Simulation summary

freestanding 4-cation-layer (001) slab cleaved from bulk C2/m β-Ga2O3, indexed on a 12.2 × 3.0 × 5.8 Å cell, bare
functional: r2SCAN+rVV10
remark: not checked against measurements; it may have no barrier to the lower form; only metastable
surface stress along the cell's 3.04 Å edge (positive if tensile): 1.62 N/m
surface stress perpendicular to the cell's 3.04 Å edge (positive if tensile): 1.25 N/m
magnitude of the shear surface stress along the cell's 3.04 Å edge: 0.26 N/m